First-principles data

* monoclinic HfO2 (space group P21/c), interstitial Ir, net spin 0 μB at charge +3 and 1 μB at charge +2: HISS (remark: a lower electronic state was found; an unsure charge correction; the host also self-traps holes; such barriers missed their lab check, and real ones can be far lower) classical hole capture barrier at charge +2 from the configuration coordinate diagram 0.05 eV, Marcus barrier for hole capture in charge state +2 0.00 eV
* α-quartz SiO2 (space group P3221), Pb on Si's site, net spin 0 μB at charge 0 and 1 μB at charge -1: r²SCAN (remark: such barriers missed their lab check, and real ones can be far lower) classical barrier to electron trapping by the defect in charge state 0, from configuration-coordinate curves 1.23 eV, Marcus electron-capture barrier, q = 0 0.46 eV, classical hole capture barrier at charge -1 from the configuration coordinate diagram 1.47 eV, Marcus barrier for hole capture in charge state -1 1.05 eV
* 4H-SiC, point defect Cl_{C}, on the hexagonal site of C, net spin 1 μB at charge 0 and 0 μB at charge -1: r²SCAN (remark: the carrier changes its orbital on the way; from an extrapolated curve; such barriers missed their lab check, and real ones can be far lower) classical hole capture barrier at charge -1 from the configuration coordinate diagram 2.13 eV
* β-Si3N4, point defect Re_{Si}, net spin 1 μB at charge -4 and 2 μB at charge -5, in a metastable form at charge -5: HSE (remark: one charge is never the lowest (negative U); an unsure charge correction; one charge would lose its carrier to a band; such barriers missed their lab check, and real ones can be far lower) classical barrier to electron trapping by the defect in charge state -4, from configuration-coordinate curves 0.33 eV, Marcus electron-capture barrier, q = -4 0.31 eV
* wurtzite GaN (space group P63mc), Ge on N's site, net spin 1 μB at charge +4 and 2 μB at charge +3, in a metastable form at charge +4: HSE (remark: it has rearranged away from the named sites; one charge is never the lowest (negative U); the same atoms are lower as another defect; the spin is unsure; a lower electronic state was found; one vibration describes it poorly; such barriers missed their lab check, and real ones can be far lower) classical hole capture barrier at charge +3 from the configuration coordinate diagram 0.19 eV
* InGaZnO4 (space group P2/m, monoclinic), vanadium atom occupying a gallium lattice site, with its cations ordered, net spin 1 μB at charge +1 and 2 μB at charge 0: DD-r2SCAN (remark: the carrier changes its orbital on the way; from an extrapolated curve; such barriers missed their lab check, and real ones can be far lower) classical hole capture barrier at charge 0 from the configuration coordinate diagram 0.41 eV
* sapphire (Al2O3), point defect Fe_{Al}, net spin 4 μB at charge -1 and 3 μB at charge -2: r²SCAN (remark: such barriers missed their lab check, and real ones can be far lower) classical barrier to electron trapping by the defect in charge state -1, from configuration-coordinate curves 0.06 eV, Marcus electron-capture barrier, q = -1 0.06 eV
* β-Ga2O3 (space group C2/m, monoclinic), point defect Ni_{Ga}, on the Ga site with 6 O neighbours at a mean 2.00 Å, net spin 0 μB at charge +1 and 1 μB at charge 0: DD-r2SCAN (remark: a lower electronic state was found; the host also self-traps holes; such barriers missed their lab check, and real ones can be far lower) classical hole capture barrier at charge 0 from the configuration coordinate diagram 0.01 eV, Marcus barrier for hole capture in charge state 0 0.01 eV
* diamond cubic Si (space group Fd-3m), S on Si's site next to interstitial Ni, net spin 0 μB at charge +2 and 1 μB at charge +1: DD-r2SCAN (remark: such barriers missed their lab check, and real ones can be far lower) classical hole capture barrier at charge +1 from the configuration coordinate diagram 0.28 eV, Marcus barrier for hole capture in charge state +1 0.33 eV